Computed values

In₁₁(CN₂)₃N₉ in P31m, Ag interstitial (Agᵢ) by r²SCAN -> lattice volume expansion due to a single silver interstitial 7.0 Å3, net cell magnetic moment change ΔM for one added Ag atom 0.00 Bohr magnetons
HgIn₂SnS₆ in I4₁/amd, Ag interstitial (Agᵢ) by r2SCAN+rVV10 -> lattice volume expansion due to a single silver interstitial 9.8 Å3, net cell magnetic moment change ΔM for one added Ag atom 0.00 Bohr magnetons
GdTa3O9 in P21/m, interstitial Ag by r²SCAN -> lattice volume expansion due to a single silver interstitial 13.2 Å3, net cell magnetic moment change ΔM for one added Ag atom 0.20 Bohr magnetons
In3GaSe4S2 in I41/amd, interstitial Ag by r2SCAN+rVV10 -> lattice volume expansion due to a single silver interstitial 4.2 Å3, net cell magnetic moment change ΔM for one added Ag atom 0.00 Bohr magnetons
Cd₁₄GeTe₁₆ in P4̄2m, Ag interstitial (Agᵢ) by r2SCAN+rVV10 -> lattice volume expansion due to a single silver interstitial 17.6 Å3, net cell magnetic moment change ΔM for one added Ag atom 0.00 Bohr magnetons
Cd9Te7Se2 in F-43m, interstitial Ag by r2SCAN+rVV10 -> lattice volume expansion due to a single silver interstitial 23.2 Å3, net cell magnetic moment change ΔM for one added Ag atom 0.00 Bohr magnetons
Tl₂CdTe₄ in I4̄, Ag interstitial (Agᵢ) by r2SCAN+rVV10 -> lattice volume expansion due to a single silver interstitial 29.8 Å3, net cell magnetic moment change ΔM for one added Ag atom 0.00 Bohr magnetons
MgIn₂Te₄ in I4̄, Ag interstitial (Agᵢ) by r2SCAN+rVV10 (remark: in a cell of 14 atoms) -> lattice volume expansion due to a single silver interstitial 29.8 Å3
MgHfTe₃ in R3̄, Ag interstitial (Agᵢ) by r2SCAN+rVV10 -> lattice volume expansion due to a single silver interstitial 4.2 Å3, net cell magnetic moment change ΔM for one added Ag atom 0.00 Bohr magnetons
CdIn₁₀GeTe₁₃Se₅ in P1, Ag interstitial (Agᵢ) by r2SCAN+rVV10 -> lattice volume expansion due to a single silver interstitial 25.7 Å3, net cell magnetic moment change ΔM for one added Ag atom 0.00 Bohr magnetons
Na3VSe4 in P-421c, interstitial Ag by r2SCAN+rVV10 -> lattice volume expansion due to a single silver interstitial 30.7 Å3, net cell magnetic moment change ΔM for one added Ag atom 1 Bohr magnetons
CdIn₂Sn₂Se₂S₆ in Imm2, Ag interstitial (Agᵢ) by r2SCAN+rVV10 -> lattice volume expansion due to a single silver interstitial 19.4 Å3, net cell magnetic moment change ΔM for one added Ag atom 0.00 Bohr magnetons
In4SnSe2S6 in R3m, interstitial Ag by r2SCAN+rVV10 -> lattice volume expansion due to a single silver interstitial 18.3 Å3, net cell magnetic moment change ΔM for one added Ag atom 0.00 Bohr magnetons
TlHgInTe₄ in I4̄, Ag interstitial (Agᵢ) by r2SCAN+rVV10 -> lattice volume expansion due to a single silver interstitial 30.0 Å3, net cell magnetic moment change ΔM for one added Ag atom 0.00 Bohr magnetons
Mg₈Sn₃Se₁₄ in P2/c, Ag interstitial (Agᵢ) by r2SCAN+rVV10 (remark: in a cell of 50 atoms) -> lattice volume expansion due to a single silver interstitial 8.5 Å3